Simulation summary

With rev-vdW-DF2//r2SCAN+rVV10, we obtain for the reaction Ru(PhEt)(Et-chd·H)* + H2 → RuH(PhEt)* + Et-chd·H2 on amorphous SiO2 with 4.1 OH per nm², carrying the product of O-H* + Ru(PhEt)(Et-chd) → O-Ru(PhEt)(Et-chd·H)* (1.45 nm² cell) (remark: not checked against measurements; a higher saddle may lie on the way; a lower path may exist; one patch of a glass that a learned potential made; the precursor's own reaction is doubtful; the slab has a lower form) a reaction barrier from the adsorbed state of 0.84 eV and a transition-state energy referenced to the reactants at infinite separation of 0.76 eV.
With RPBE, we obtain for in-plane Mn diffusion at the Cu(111)/TiN(111) coincidence interface (Ti-terminated TiN) (matched at 4:3 surface cells, rotated by 30°, TiN strained by -2.4% and -2.4%) (remark: the same calculation in r2SCAN missed its lab check; an idealized interface; may depend on the cell's width) a ΔE of the Mn interstitial or interstitialcy vs. the most stable Mn configuration there of 0.67 eV.
With PBEsol ΔSCF on HSE06 geometries, we obtain for a Si atom (bonded to 4 O at 1.61 to 1.64 Å; 3.0 Å into the amorphous SiO2 from the Si/SiO2 interface at the channel's upper face) in a stack of ZrO₂/SiO₂ on a (001)-oriented silicon substrate (remark: atoms' shifts narrowly missed their lab check; one small model of the interface; the frozen core made Si's shifts 12% too large in test molecules; includes this model's interface dipole) a core-level shift (CLS) of Si 2p from its mean binding energy at interior sites of the silicon layer of 3.65 eV, a ΔE_B(Si 2p, initial state) relative to the Si interior mean of 1.68 eV and a final-state term of ΔE_B(Si 2p) relative to the mean line in the Si interior of 1.97 eV.
Calculations on gaseous Mg(O2CH)2 (name: bis(formato)magnesium) with ωB97M-V//ωB97X-D3(BJ) yield a cation energy change on optimisation from the neutral molecule's geometry (cation isomerises) of -1.10 eV.
With r2SCAN+rVV10//rev-vdW-DF2, we obtain for C₂H₂(ads) → CHC(ads) + H(ads) on Ti₅Si₃(0001) with mixed Si/Ti termination (remark: the same calculation in rev-vdW-DF2 missed its lab check; run without spin, with rev-vdW-DF2's change with spin added; the program warned about an electronic state; the barrier may be too low, as DFT didn't follow the whole path) a forward barrier E_a,fwd, referenced to the adsorbed reactant of 1.11 eV and an apparent activation energy relative to the gas-phase reactant of -3.51 eV.
Calculations on the gas-phase dissociative electron attachment e⁻ + SnMe3(OMe) → SnMe3 + OCH3⁻ with r2SCAN-D4//ωB97X-D3(BJ) (remark: not checked against measurements) yield a thermodynamic threshold (T = 0 K) of 1.87 eV.
Calculations on the intrinsic I_1 fault on the (0001) plane in Y (space group P6₃/mmc) with PBEsol on r2SCAN geometries (remark: not checked against measurements) yield a fault energy per unit area of 16.1 mJ/m².
With r²SCAN, we obtain for an O atom (bonded to 2 Ga and 1 Zn; 3.17 Å from the defect) at interstitial H (charge +1; as a hydroxyl; nearest metals Ga at 2.3 Å, Ga at 2.4 Å, Zn at 2.4 Å, Ga at 2.7 Å and Ga at 2.8 Å) in amorphous oxide of Ga and Zn in the atomic ratio 5:1 (remark: such values missed their lab check; a learned potential made the glass) a ¹⁷O quadrupole coupling C_Q (eQV_zz/h) of 5.71 MHz and an EFG tensor asymmetry of 0.28.
Calculations on H₂O₂ oxidation of the Ge–Ge linkage of Ge(GeH₃)₃-GeH₃ (a molecular model of germanium) in water (3 further explicit waters, etchant at 1 mol/L, one-step oxidation) with ωB97M-V/SMD//B3LYP-D4 (remark: this method missed its lab check; B3LYP-D4 and ωB97M-V disagree, so the saddle may be misplaced; probably too high, as this functional overestimates saddles with a long O-O bond; ωB97M-V's barriers for Ge and SiGe are far above those from measured etch rates) yield a gas-phase ΔE_el part of the activation Gibbs energy at 25 °C of 77.0 kJ/mol, a continuum solvation contribution to the Gibbs energy of activation at 25 °C of 50.2 kJ/mol, a zero-point vibrational energy (ZPVE) contribution to the Gibbs energy of activation at 25 °C of -1.4 kJ/mol, a thermal enthalpy contribution to the Gibbs free energy of activation at 25 °C of 0.7 kJ/mol and an entropic component of the activation free energy (−TΔS, 25 °C) of 53.7 kJ/mol.
Calculations on cubic zincblende Ga₀.₇₅Sc₀.₂₅N having O on 6.25% of its anion sites and compensating vacancies on 2.08% of its cation sites (stress-free, one quasi-random Ga35Sc12N45O3 cell) with GGA-PBEsol (remark: not checked against measurements) yield an energy relative to the wurtzite-type (B4) structure of 45.4 meV per formula unit.
Calculations on wurtzite-structure Ga₀.₇₅Sc₀.₂₅N with 4.17% of its cation sites occupied by La (stress-free, one quasi-random Ga34Sc12La2N48 cell) with GGA-PBEsol (remark: not checked against measurements) yield a static dielectric constant perpendicular to c at fixed strain of 11.82 and an ε_∥(0) for E ∥ c at fixed strain of 14.57.
With harmonic transition-state theory on rev-vdW-DF2, we obtain for the reaction CH3OH* → CH3O* + H* on Si-terminated PtSi(011) (axes b < a < c) (remark: this method missed its lab check on barriers) a 200 °C forward rate constant, log10(k/s⁻¹) of 11.1, a 300 °C forward rate constant, log10(k/s⁻¹) of 11.4, a 400 °C forward rate constant, log10(k/s⁻¹) of 11.6, a log10 k_b (s⁻¹ per site, unit coverages) at 300 °C of -2.4 and a log10 of the reaction probability per incident gas molecule at 300 °C of 0.0.
With ωB97M-V//ωB97X-D3(BJ), we obtain for gaseous SiEt (name: ethylsilicon) a Si 3p component of the MO hosting the attached electron after geometry relaxation of the anion of 96 % and a root-mean-square orbital radius r_rms of the excess electron (relaxed anion) of 2.0 Å.
With LAK on r2SCAN geometries, we obtain for an O atom (bonded to 1 In, 1 Ga and 2 Zn; 3.80 Å from the defect) at interstitial H (charge -1; as a hydroxyl; nearest metals Zn at 2.5 Å, In at 2.7 Å, In at 2.8 Å, Ga at 2.9 Å and Zn at 2.9 Å) in amorphous In-Ga-Zn-O (In:Ga:Zn = 2:2:1) (remark: such values missed their lab check; a learned potential made the glass; it may ionize in a larger cell; metals trap two of the electrons, and in HSE06 such forms are almost never as stable as charge +1; includes a lasting rearrangement of the glass) a ¹⁷O quadrupole coupling C_Q (eQV_zz/h) of -2.02 MHz.
Calculations on an Ag substitutional on Al (Ag_Al) in ScAl₃ (space group Pm-3m) (rich limits set by the pure elements or spontaneous vacancies, ignoring other compounds) with optB86b-vdW on r2SCAN geometries (remark: not checked against measurements) yield a defect formation energy of dissolved Ag, Al-rich chemical potentials, bulk Ag reference of 0.07 eV and a defect formation energy of dissolved Ag, Sc-rich chemical potentials, bulk Ag reference of -0.57 eV.
Calculations on the intermediate in the aqueous cleavage of the Si-O bond of Si(OH)3-OH by F⁻ (3 further explicit waters, etchant at 1 mol/L, associative path; at this point: adduct) with ωB97M-V/SMD//B3LYP-D4 yield a Wiberg bond order between the central Si and the leaving O of 0.56, a partial charge on the central Si from IAO population analysis of 1.91 e, a q_IAO(leaving O) of -0.91 e and a Wiberg bond index of the newly formed Si–F bond of 0.46.
With CCSD(T)//ωB97X-D3(BJ), we obtain for the gas-phase dissociative ionization e⁻ + SnEt2 → SnEt⁺ + C2H5 + 2 e⁻ (remark: not checked against measurements) a thermodynamic threshold (T = 0 K) of 8.90 eV.
Calculations on the electron-impact fragmentation of NbF₄ gas into the cation NbF₃⁺ and the atomic anion F⁻ with CCSD(T)//ωB97X-D3(BJ) (remark: not checked against measurements) yield a thermodynamic threshold (T = 0 K) of 10.68 eV.
Calculations on AlH2(iPr-amd) adsorbed on Al-terminated θ-CuAl2(001) (iPr-amd: N,N'-diisopropylacetamidinate) with optB88-vdW//rev-vdW-DF2 (remark: the same calculation in rev-vdW-DF2 missed its lab check) yield an E_ad (negative = bound) of -1.90 eV and a ΔE_f [Al(s), CH₄(g), NH₃(g), H₂(g) reference] of 4.04 eV.
Calculations on an In atom (bonded to 5 O; 3.89 Å from the defect) at an O vacancy holding one H (charge -1; as H on metal; the missing O was bonded to 3 In; nearest metals In at 1.9 Å, In at 2.0 Å, In at 2.2 Å, Zn at 3.0 Å and In at 3.1 Å) in amorphous InGaZnO4 with LAK on r2SCAN geometries (remark: such values missed their lab check, which had only other elements; a learned potential made the glass; it may ionize in a larger cell; metals trap two of the electrons, and in HSE06 such forms are almost never as stable as charge +1; the sign means little, as η is near 1) yield a nuclear quadrupole interaction constant C_Q(¹¹⁵In) of -244 MHz.
With PBE0-D3(BJ)/SMD//B3LYP-D4 with 12 explicit outer waters, we obtain for the equilibrium in water between reactants [MoO₃(OH)]⁻ + C₂H₆O₂ and products [MoO₃(C₂H₅O₂)]⁻ + H₂O (ligand, in any protonation state: ethylene glycol) (remark: not checked against measurements, and ωB97M-V/SMD's mean absolute error on binding constants is 1.8 log units) a log K_eq at 25 °C of -1.8.
Calculations on the gas-phase reaction Ti(C5Me5)I3 → Ti(C5Me5)I2 + I with ωB97M-V//PBE0-D3(BJ) (remark: the functionals disagree widely) yield a bond dissociation enthalpy (BDE) at 298 K of 189.3 kJ/mol, a reaction free energy at 298 K and 1 bar of 143 kJ/mol, a reaction free energy at 500 K and 1 bar of 111 kJ/mol and a reaction free energy at 700 K and 1 bar of 80 kJ/mol.
Calculations on the gas-phase dissociation CoCp(C2H4)2⁻ → Co(C2H4)2 + Cp⁻ with ωB97M-V//ωB97X-D3(BJ) (remark: not checked against measurements; the double hybrid and the other functionals disagree; spin-contaminated) yield a dissociation energy D_0 of 1.39 eV.
Calculations on the etch step (*GeF)(*Si)2SiF + HF(g) → (*GeF)(*Si)SiF2 + *SiH (HF breaking the Si-Si back bond) on F-terminated Si₀.₅Ge₀.₅(100)-(2×1) with one F per dimer atom (at the Si that starts bonded to F at 1.60, Si at 2.35, Si at 2.36 and Ge at 2.47 Å, whose 2.36 Å bond breaks, 1.22 nm² cell) with r2SCAN+rVV10 (remark: not checked against measurements; one random arrangement of the alloy) yield a binding energy of the reactant to the surface (negative if bound) of -0.59 eV and an energy of reaction (infinitely separated reactants to product) of -0.94 eV.
Calculations on the reaction SiH4* + Br* → SiH3* + HBr* on Si-terminated ZrSi2(021) (axes c < a < b) with rev-vdW-DF2 (remark: not checked against measurements) yield a reaction energy relative to isolated adsorbed species, without coadsorbate interactions of 0.68 eV.
With r2SCAN-D4//ωB97X-D3(BJ), we obtain for TiCl₂(NH₃)⁺ formation from gas-phase TiCl₃(NH₃) (e⁻ + TiCl₃(NH₃) → TiCl₂(NH₃)⁺ + Cl + 2e⁻) (remark: not checked against measurements) a thermodynamic threshold (T = 0 K) of 11.25 eV.
Calculations on the aqueous [Co(C₃H₄N₂)(OH)(H₂O)₄]⁺ ion (octahedral, quartet, ligand bound by 1 ring N, protonated at ring N; ligand, in any protonation state: imidazole) with B3LYP-D4/C-PCM with no outer waters yield a bond length r(O-H) at the H bearing the most positive charge of 0.971 Å, a zero-point energy of 478.9 kJ/mol and a coordination number of the Co center of 6.
With DD-r2SCAN, we obtain for Cu on Zn's site in zinc-blende ZnS (space group F-43m) (in its lowest form at each charge) (remark: not checked against measurements) an Ω_rel at q = 0 of -2.5 Å^3, a lowest (most negative or least positive) strain derivative of the formation energy among defect orientations, (001) biaxial tension, q = 0 of -36 meV/%, a (dE_f/dε_∥)_max over orientations, (001) biaxial strain, tension positive, q = 0 of 33 meV/%, a rate of change of the formation energy with uniaxial-stress tensile strain along [110], q = 0, lowest value over orientations of -18 meV/% and a dE_f/dε for uniaxial stress ∥ [110] (ε > 0 in tension, q = 0, max. over orientations) of 17 meV/%.
Calculations on interstitial hydrogen near the interface between amorphous HfO₂ and the underlying amorphous InGaZnO₄ (0.3 Å into the amorphous HfO2 from interface 1, bonded to 1 O at charge +1, bonded to 1 In + 1 Zn at charge -1) with HSE (remark: one site in one model; a metastable level; its depth differs with its charge; this method missed its lab check) yield a (0/-1) charge transition level above the a-InGaZnO₄ VBM of 1.07 eV, a trap depth below the conduction band of amorphous InGaZnO₄, 0/-1 transition of 1.56 eV, a (0/-1) charge transition level above the a-HfO₂ VBM of 0.80 eV and a trap depth below the conduction band of amorphous HfO₂, 0/-1 transition of 4.76 eV.
With harmonic transition-state theory on optB88-vdW//rev-vdW-DF2, we obtain for CCHCHC(CH)CHC(a) → CCHCHC(C)CHC(a) + H(a) on the Rh(111) facet (remark: the same calculation in rev-vdW-DF2 missed its lab check on barriers) a 200 °C forward rate constant, log10(k/s⁻¹) of 10.2, a 300 °C forward rate constant, log10(k/s⁻¹) of 10.8, a 400 °C forward rate constant, log10(k/s⁻¹) of 11.3 and a log10 k_b (s⁻¹ per site, unit coverages) at 300 °C of 8.2.
Calculations on the reaction Si-H* + HfCl4 → Si-HfCl3* + HCl (ligand exchange on a hydrogen-ended surface) on 2×1-reconstructed Si(100) with each dimer atom terminated by one H (1.18 nm² cell) with RPBE//r2SCAN+rVV10 (remark: not checked against measurements) yield an energy barrier measured from the adsorbed state of 1.70 eV, an apparent barrier referenced to separated reactants of 2.22 eV, a backward barrier from the adsorbed products of 0.19 eV and an energetic span δE, max(E_j − E_i) with state j after state i, desorption included of 2.22 eV.
With HSE, we obtain for La on Mo's site in 2H-MoS2 (space group P63/mmc) (remark: not converged with the cell's size; less sure for a partly filled d or f shell; a charge may not be stable; not checked against measurements) a (2−/3−) charge transition level above the VBM of 1.42 eV and a (2−/3−) charge transition level below the CBM of 0.03 eV.